First-principles data

Formula & Symmetry & Case & Theory & Remark & Result \\
\hline
amorphous SiO2 film surface with an areal OH density of 4.1/nm² & - & reaction [CHO2]* + MoO2Cl2 → Cl* + [CHO2]MoO2Cl at a full inhibitor layer of HCOOH (bound by HCOOH + OH* → CHO2* + H2O; 4.1 per nm²), 1.45 nm² supercell, gas pressure 10 Pa & transition-state theory on r2SCAN+rVV10 & not checked against measurements; an unconfirmed saddle; one patch of a glass that a learned potential made; the slab has a lower form; with estimated vibrations & log10 of the net turnover frequency in s⁻¹ at 250 °C, neglecting competing reactions -9.6; log10 of the net turnover frequency in s⁻¹ at 400 °C, neglecting competing reactions -7.5; log10 of the net turnover frequency in s⁻¹ at 550 °C, neglecting competing reactions -6.1 \\
diamond-cubic germanium & Fd-3m & Mn interstitial & DD-RSH-CAM & a lower state may be missing; a further charge may be stable; this method missed its lab check & maximum stable charge state 2 e; lowest stable net charge 0.00 e \\
VN & P-6m2 & Ru migration by the vacancy mechanism, on V's site, paired with a vacancy of V, rich limits set by the pure elements or spontaneous vacancies, ignoring other compounds & optB86b-vdW on r2SCAN geometries & the same calculation in r2SCAN missed its lab check; diffusion in real samples may be far faster & Q with thermal equilibrium vacancies (V-rich limit) 7.13 eV; Q with thermal equilibrium vacancies (N-rich limit) 4.39 eV \\
(0001) face of 4H-SiC with a single hydrogen atom on every outermost silicon & - & reaction Si-H* + BuSH → Si-SBu* + H2 (BuSH = butanethiol), 0.98 nm² supercell, gas pressure 10 Pa & transition-state theory on HSE06-D3(BJ)//r2SCAN+rVV10 & not checked against measurements; on the hexagonally stacked one of this polytype's two terraces & base-10 logarithm of the product desorption rate constant in s⁻¹ at 250 °C 11.7 \\
Si(110) covered with hydrogen except at the reacting site & - & band of the bend of SiH bonded to three Si (4 modes per cell) at the reacting site before the step PH3(g) → PH2* + H* (at two bonded surface atoms (bare Si and bare Si)), 1.3 nm² surface cell & r2SCAN+rVV10 & - & ω_harm (intensity-weighted mean) 626 cm^-1; ν̃_harm with H replaced by ²H 468 cm^-1 \\
free pair of neutral molybdenum and rhenium atoms & - & unrestricted formalism, lowest electronic state obtained & scalar-relativistic PBE0 & unlike r2SCAN's & net unpaired electron count at an internuclear distance of 0.8 Å 1 \\
tetragonal hafnium(IV) oxide & - & substitutional As impurity at the O site & HSE06 & - & nearest-neighbour As–Hf distance, charge state -1 2.45 Å; As off-site displacement, q = -1 0.44 Å \\
amorphous In-Ga-Zn oxide (In:Ga:Zn = 3:1:1) & - & O atom (neighbours In at 2.01 Å (which has 5 O), In at 2.08 Å (6 O), In at 2.16 Å (5 O); 2.69 Å from the defect) at an O vacancy (charge +2; the missing O was bonded to 2 In and 2 Zn; nearest metals Zn at 2.2 Å, In at 2.4 Å, In at 2.5 Å, Zn at 2.7 Å and Ga at 3.4 Å) & LAK on r2SCAN geometries & such values missed their lab check; a learned potential made the glass & ¹⁷O C_Q 4.42 MHz; η (EFG) 0.53 \\
low-density amorphous InGaZnO4 (4.75 g/cm³) & - & Ga atom (neighbours O at 1.82, 1.84 and 1.84 Å; H at 1.62 Å; nearest metal Zn at 2.71 Å; 1.62 Å from the defect) at an O vacancy holding one H (charge 0; as H on metal; the missing O was bonded to 1 In, 1 Ga and 1 Zn; nearest metals In at 1.8 Å, Zn at 2.0 Å, Ga at 2.3 Å, In at 3.7 Å and Zn at 4.1 Å) & r²SCAN & not checked against measurements; a learned potential made the glass; this method's Ga and In couplings were 30 to 70% too small in two measured radicals; the isotropic part lacks core polarization; this form is never the stable one in HSE06 & Fermi contact term of the ⁶⁹Ga nucleus 573 MHz; ⁶⁹Ga principal hyperfine coupling (smallest in magnitude) 539 MHz; gallium-69 principal hyperfine parameter A of intermediate magnitude 540 MHz; largest-magnitude principal component of the gallium-69 hyperfine interaction 640 MHz \\
HBr adsorbed on fluorinated bixbyite Y2O3(111), with 3.1 bridging F per nm² & - & coverage 0.52 per nm², intact & ωB97M-V//r2SCAN+rVV10 & not checked against measurements; at best metastable, as a reacted form is lower in r2SCAN+rVV10 & electronic adsorption energy ΔE_ads, exothermic negative -0.45 eV \\
formation of the CHF2CF2⁺/F⁻ ion pair in electron collisions with free C2HF5 molecules & - & parent molecule: pentafluoroethane & ωB97M-V//ωB97X-D3(BJ) & not checked against measurements & thermodynamic threshold energy at 0 K 10.85 eV \\
gaseous ZrMe2 & - & name: dimethylzirconium & binary-encounter-Bethe (BEB) theory on Hartree-Fock orbitals with an ωB97M-V threshold & not checked against measurements; Hartree-Fock's electronic state may differ from DFT's; a ground state's spin is unsure & maximum total electron ionization cross section σ_max 12.2 Å²; electron energy at the ionization cross section maximum 62 eV \\
B3 aluminium arsenide & - & substitutional Cr impurity at the Al site & r2SCAN with HSE06 band edges & less sure for a partly filled d or f shell; this method missed its lab check & (1+/0) CTL above the VBM 0.56 eV; (1+/0) CTL below the CBM 1.53 eV; (0/1-) CTL above the VBM 1.32 eV; (0/1-) CTL below the CBM 0.77 eV \\
elementary step CHC(CH)O* + * → CHCO* + CH* on Ru(10-15) & - & - & RPBE//rev-vdW-DF2 & - & transition-state energy relative to the adsorbed reactant 0.89 eV \\
H_i in a-In-Sn-Zn-O (In:Sn:Zn = 3:1:2) & - & structure 4, 145 atoms per cell, E_F = E_C, μ = ½E(H2) & HSE06 & a learned potential made the glass; not checked against measurements & formation energy at the most stable site in charge state +1 -1.17 eV; lowest formation energy over sites at charge -1, considering only hydride configurations at -1 1.12 eV; lowest formation energy over all sites for a hydroxyl next to two trapped electrons at charge -1 -0.05 eV \\
clean AlN(11-20) & - & neutral C atom on N's site, 1.07 nm² cell & r2SCAN+rVV10 & charges from the smooth valence density & Bader charge of the C atom (in the top atomic layer) -2.21 e; Bader charge of the C atom (in the second atomic layer) -2.45 e; Bader charge of the C atom (in the third atomic layer) -2.48 e; Bader charge of the C atom (in the fourth atomic layer) -2.43 e; Bader charge of the C atom (in the fifth atomic layer) -2.43 e \\
gaseous SBr2 & - & name: sulfur dibromide & ωB97M-V//ωB97X-D3(BJ) & - & energy change of the cation on relaxation from the neutral geometry -0.11 eV; ΔE for anion relaxation from the neutral equilibrium structure -1.28 eV \\
α-aluminum(III) oxide & R-3c & substitutional Cl impurity at the O site next to a H interstitial, charge +2, C1 symmetry, local vibrational mode: the 3rd highest of 3, a bend or wag of H across its bond to O & r²SCAN & - & fraction of the mode's kinetic energy localized on the defect's H atom 0.82; squared amplitude of the normalised mass-weighted eigenvector on one O atom at a distance of 0.99 Å from the defect H 0.06; angle of the mode eigenvector to the crystallographic c axis at the defect's hydrogen atom 72 degrees \\
amorphous Ga-Zn-O with Ga:Zn = 5:1 & - & Ga atom (bonded to 5 O; to 4 O without the defect; 3.53 Å from the defect) at an O vacancy holding two H (charge 0; as two H on metals; the missing O was bonded to 3 Ga; nearest metals Ga at 1.6 Å, Ga at 2.0 Å, Ga at 2.1 Å, Ga at 3.5 Å and Ga at 3.5 Å) & HSE06 on r2SCAN geometries & such values missed their lab check; a learned potential made the glass; the sign means little, as η is near 1 & NQCC C_Q for Ga-71 6.5 MHz \\
bare, unpassivated (10-10) AlN & - & O atom (in O2; bonded to O, and to Al of the surface; one of 2 alike) of reacted H2O2 (split into O2 (on Al) and 2 × H (on N)), surface concentration Γ = 1.08 nm⁻² & r2SCAN on r2SCAN+rVV10 geometries & other products may be lower & Q_Bader of O (ground state) -0.81 e; full span of initial-state O 1s XPS shifts within the set of like atoms (highest − lowest) 0.05 eV \\
F-substituted β-Ga2O3(010) (rearranged, initially clean, 5.1 O replaced per nm², 2 F per replaced O) & - & 1.37 nm² supercell & r2SCAN+rVV10 & a rebuilt layer, which a real surface needn't reach & number of cleaved back bonds in the supercell 15 \\
amorphous Si3N4, surface groups: 4.3 NH2/nm² + 4.3 NH/nm² & - & reaction N-H* + BCl3 → N-BCl2* + HCl, 1.16 nm² supercell, gas pressure 10 Pa & transition-state theory on rev-vdW-DF2//r2SCAN+rVV10 & this method missed its lab check on sticking probabilities; its edge-sharing tetrahedra may be unusually reactive; one patch of a glass that a learned potential made; the slab has a lower form & log10 of the reaction probability at 250 °C 0.0 \\
r-TiO2 (rutile phase) & - & (110) film clamped to the lattice of WO2, space group Imma, the ideal rutile cell's axes a ≤ b, single domain at 0 K and fixed strain & PBEsol & the same calculation in r2SCAN+rVV10 missed its lab check; undoped rutile TiO2 comes out much too soft & out-of-plane ε_r between E = −1 and +1 MV/cm 74.2; out-of-plane polarization change ΔP_⊥ under an applied field of 1 MV/cm 6.48 μC cm⁻²; energy-storage density W at 1 MV/cm normal to the film 3.18 J/cm³ \\
HBr-mediated Ta–O bond scission in the Ta2O5 model cluster TaO(OH)2-OTaO(OH)2 in water & - & with 3 extra waters treated explicitly, 1 mol L⁻¹ preassembled etchant, metal first coordinates the incoming group & ωB97M-V/SMD//B3LYP-D4 & this method missed its lab check; the change with temperature is unreliable; the metal has fewer neighbors than in many solids, so may react far more easily than its film; the metal may hold too few waters; ωB97M-V's barriers on metals are below measured ones; forms with a further bridge, which can be much lower, were left out & ΔG‡(80 °C, largest rise from reactants or any earlier minimum, incl. off-path) 62.2 kJ/mol; per-bond log10 TST rate (rate in s⁻¹) for 1 M preassociated etchant at T = 80 °C 3.7 \\
F at the coincidence boundary between Ir (111) and Ti (0001) & - & area per solute 1.02 nm², surface cell ratio 16:13, relative rotation 13.9°, residual Ti strain 2.7% / 2.7% & r²SCAN & not checked against measurements; an idealized interface, with no sites tried inside the Ti; the interface's composition is only metastable; a lower structure may exist; a lower, rearranged form isn't counted; the conductor would break within itself first & solute segregation energy to the free Ir fracture surface relative to a substitutional site in bulk Ir (negative if bound) -4.33 eV \\
acid ionization of [MoO2F(OH)(H2O)2] to [MoO3F(H2O)]⁻ and H⁺ with loss of H2O in aqueous solution & - & - & ωB97M-V/SMD//B3LYP-D4 with no outer waters and a literature proton hydration energy & this method missed its lab check; the method's mean absolute error on like measurements is 4.1 log units & negative base-10 logarithm of the acid dissociation constant at 25 °C 0.2; standard reaction free energy ΔG° at 25 °C 0.9 kJ/mol \\
the reaction AlClF* → AlCl* + F* on Al-terminated Al3Ta(110) & - & - & RPBE//rev-vdW-DF2 & - & transition-state energy relative to the adsorbed reactant 0.65 eV \\
hydroxylated monoclinic ZrO2(-111), with 4.5 bridging OH per nm² & - & reaction C3H9OSi* + H* → C3H10OSi at a full inhibitor layer of (dimethylamino)trimethylsilane (bound by SiMe3(NMe2) + H* → SiC3H9* + C2H7N; 3.0 per nm²), 1.33 nm² cell & transition-state theory on optB88-vdW//r2SCAN+rVV10 & r2SCAN+rVV10 missed its lab check on layers' densities and losses; the loss may only thin the layer & log10 of the net turnover frequency in s⁻¹ at 150 °C, neglecting competing reactions -4.1; log10 of the net turnover frequency in s⁻¹ at 250 °C, neglecting competing reactions 0.2; log10 of the net turnover frequency in s⁻¹ at 350 °C, neglecting competing reactions 3.2; log10 of the net turnover frequency in s⁻¹ at 450 °C, neglecting competing reactions 5.2 \\
CH3CH2CH2C adsorbed on Al/Ir-terminated IrAl(110) & - & - & rev-vdW-DF2 & this method missed its lab check & ΔE_f [CH4(g)/H2(g) reference] 2.76 eV \\
AuIn2 & Fm-3m & structure optimized with r2SCAN & r2SCAN with spin–orbit coupling + Boltzmann transport with a constant mean free path & the same calculation in r2SCAN missed its lab check & n_H(295 K) from the magnitude of the mean Hall coefficient 7.86 ×10²² cm⁻³; Hall mobility μ_H at 295 K per nanometer of mean free path 0.687 cm²/Vs \\
electron-impact dissociative attachment of Si2H3 gas forming SiHSiH and H⁻ & - & parent molecule: disilenyl radical & PBE0-D3(BJ)//ωB97X-D3(BJ) & not checked against measurements & thermodynamic threshold energy at 0 K 1.56 eV \\
clean In2O3(111) slab with the bixbyite structure & - & reaction In(acac)2* + Hacac(g) → In(acac)3* + H* (on O) at a top In atom (originally bonded to 5 O), 1.78 nm² supercell & rev-vdW-DF2//r2SCAN+rVV10 & not checked against measurements; a state may be metastable; crowded by its periodic images & ligand uptake energy (negative = exothermic) -0.94 eV \\